Computed values

At the r²SCAN on r²SCAN+rVV10 geometries level, a surface Mo atom (bonded to O and 10 Mo, and to Cl of the adsorbate; 1.1 Å below the adsorbate-free surface's top heavy atom; one of 2 alike) beside reacted Si(nPr)Cl3 (split into C3H7Cl2Si (on O) and Cl (on Mo)) on half-monolayer (2×1) phase of O in triply coordinated sites on Mo(110) (surface concentration Γ = 0.89 nm⁻²) (remark: other products may be lower) shows a ground-state Bader charge of Mo of 0.48 e, a QTAIM charge of Mo in the presence of the core hole, including the hole's charge of 0.04 e and a difference between the highest and lowest initial-state Mo 3d5/2 shifts of like atoms of 0.06 eV.